PbSb2O6-type strontium metaantimonate was studied in GGA-PBEsol, where its bulk modulus B equals 98 GPa.

Within r2SCAN meta-GGA, tetragonal Cu$_2$CdGeTe$_4$ in I-42m is found to have a calculated smallest direct gap of 0.156 eV.

Within WC, alpha-titanium ((0001) plane strained biaxially by -0.8%) (remark: without LO-TO splitting) is found to have a maximum zone-center phonon frequency (no LO-TO splitting) of 193 1/cm.

Within r2SCAN meta-GGA, NbGa3 in I4/mmm is found to have a density of states N(E) averaged over approximately E$_F$ ± 0.2 eV of 0.138 states/eV per atom, a Drude plasma energy ħω_p averaged over directions of 2.136 eV, a basal-plane Drude plasma energy ħω_p of 2.070 eV, an intraband plasma energy for polarisation parallel to the c axis of 2.263 eV, a ρ × λ (directional average) of 52.22 10⁻¹⁶ Ω m² and a basal-plane ρλ of 59.00 10⁻¹⁶ Ω m².